Crystal & System & Functional & Remark & Concentration of defects at which the phonon thermal conductivity at 300 K falls by 10% [cm⁻³] & Concentration of defects at which the phonon thermal conductivity at 300 K falls by 50% [cm⁻³] \\
\hline
3C-silicon carbide & H$_{\mathrm{C}}$ center, neutral charge state, spin S = 1/2, off-site relaxation of hydrogen & PBEsol (partly with r²SCAN force constants) + T-matrix and Boltzmann transport & the same calculation in r2SCAN missed its lab check; leaves out scattering by the defect's spin or reorientation; may not be converged in the phonon mesh; from a small supercell, whose images affect the defect strongly & 2.3e+18 & 4e+19 \\